Relaxed structures from a DFT study of Si on Hf's site next to Zr on Hf's site in HfO2 (P21/c)

They can include metastable forms, forms that only their symmetry keeps from distorting, and reference structures, such as a clean host or a free molecule. Many lattices were held, and may come from another functional. Learned potentials proposed many of the starting structures, and made any amorphous part.

A supercell with the defect (46 Hf, 96 O, 1 Si and 1 Zr atoms, charge +1, net moment 1 μB), relaxed in HSE06:
144
Lattice="-4.2489 10.3633 -5.2169 4.2489 10.3633 5.2169 11.0918 -5.1816 -5.2374" pbc="T T T"
O 7.133 4.653 -10.011
Si 8.001 5.558 -8.747
O 6.437 6.42 -8.142
O 6.624 9.006 -7.717
O 6.592 3.752 -7.641
O 8.491 0.877 -7.051
O 8.504 6.041 -7.137
O 3.415 6.108 -7.07
O 8.501 11.256 -7.039
Hf 5.111 4.941 -6.767
Hf 5.082 10.154 -6.75
Hf 7.306 2.355 -6.297
Hf 2.195 7.556 -6.305
Hf 7.324 7.562 -6.348
O 9.018 -1.711 -6.029
O 3.905 3.49 -6.008
O 9.02 3.467 -6.021
O 9.028 8.647 -6.044
O -1.216 8.661 -6.013
O 3.892 8.672 -6.009
O 10.676 -3.792 -5.554
O 10.848 6.441 -5.363
O 5.76 6.458 -5.426
O 5.781 11.634 -5.35
O 10.898 11.721 -5.377
O 5.74 1.252 -5.336
O 10.854 1.254 -5.35
O 0.604 6.457 -5.332
O 0.608 11.624 -5.329
O 6.213 3.931 -5.077
O 1.087 9.115 -5.1
O 6.222 9.108 -5.118
O 8.074 6.864 -4.487
O 8.059 1.706 -4.412
O 2.947 6.877 -4.441
O -2.324 11.994 -4.373
O 2.943 12.071 -4.432
O 8.073 12.109 -4.405
Hf 4.652 7.992 -4.155
Hf 9.761 7.994 -4.157
Hf 4.663 13.171 -4.151
Hf 9.776 -2.386 -4.145
Hf 4.652 2.811 -4.135
Hf 9.765 2.798 -4.139
Hf -0.506 8.032 -4.135
Hf -0.495 13.148 -4.113
Zr 9.77 13.219 -4.071
Hf 6.877 0.208 -3.696
Hf 11.979 0.215 -3.711
Hf 1.746 5.41 -3.699
Hf 6.885 5.397 -3.711
Hf 11.967 5.405 -3.73
Hf 1.761 10.587 -3.706
Hf 6.878 10.583 -3.705
Hf 11.986 10.589 -3.709
Hf 6.87 15.785 -3.701
O 8.587 -0.884 -3.409
O 3.444 4.278 -3.385
O 8.595 4.299 -3.41
O 3.457 9.471 -3.406
O 8.577 9.471 -3.419
O -1.774 9.584 -3.412
O 3.482 14.659 -3.415
O 8.555 14.672 -3.396
O 5.31 6.505 -2.764
O 10.404 6.514 -2.751
O 5.307 1.33 -2.725
O 10.44 1.332 -2.729
O 0.186 6.53 -2.732
O 10.419 11.643 -2.743
O 0.18 11.691 -2.729
O 5.309 11.693 -2.745
O 5.308 16.875 -2.724
O 5.778 -1.336 -2.502
O 0.66 3.839 -2.498
O 5.773 3.847 -2.485
O 10.92 3.846 -2.502
O 0.596 9.035 -2.511
O 5.777 9.03 -2.502
O 10.902 9.021 -2.517
O 0.659 14.198 -2.509
O 5.794 14.211 -2.504
O 12.7 6.059 -1.864
O 2.514 0.893 -1.829
O 7.618 0.878 -1.816
O 2.491 6.049 -1.816
O 7.625 6.066 -1.835
O 2.49 11.231 -1.817
O 7.626 11.242 -1.83
O 2.521 16.397 -1.84
Hf 4.223 -0.207 -1.536
Hf 4.199 4.947 -1.532
Hf -0.897 4.965 -1.526
Hf 9.338 4.965 -1.54
Hf -0.882 10.133 -1.503
Hf 4.213 10.142 -1.533
Hf 9.335 10.142 -1.539
Hf -0.887 15.347 -1.529
Hf 4.25 15.314 -1.534
Hf 1.408 17.852 -1.153
Hf 1.322 2.366 -1.115
Hf 6.439 2.373 -1.089
Hf 11.595 2.394 -1.08
Hf 1.318 7.548 -1.088
Hf 6.44 7.549 -1.101
Hf 11.546 7.566 -1.099
Hf 1.329 12.74 -1.095
Hf 6.452 12.733 -1.099
O 3.005 3.443 -0.753
O 8.151 3.474 -0.802
O 13.392 3.479 -0.775
O 3.032 8.64 -0.804
O 8.142 8.652 -0.8
O 3.039 13.833 -0.816
O 4.877 6.425 -0.145
O 9.986 6.444 -0.128
O 4.88 11.622 -0.144
O 0.237 3.925 0.124
O 5.315 3.899 0.118
O 10.484 3.932 0.098
O 0.242 9.101 0.114
O 5.336 9.098 0.131
O 10.461 9.102 0.099
O 0.223 14.33 0.105
O 5.35 14.297 0.1
O 2.074 6.88 0.789
O 7.181 6.884 0.784
O 12.306 6.895 0.772
O 2.06 12.092 0.789
O 7.194 12.063 0.773
O 2.048 17.308 0.792
Hf 3.777 7.98 1.079
Hf 8.893 7.986 1.069
Hf 3.781 13.177 1.06
Hf 6.01 5.366 1.48
Hf 6.02 10.582 1.507
O 2.586 4.281 1.834
O 2.604 9.494 1.788
O 7.708 9.468 1.818
O 2.613 14.685 1.796
O 4.46 11.692 2.44
O 4.463 6.486 2.456
O 4.897 9.011 2.803
Hf 3.32 10.194 3.638
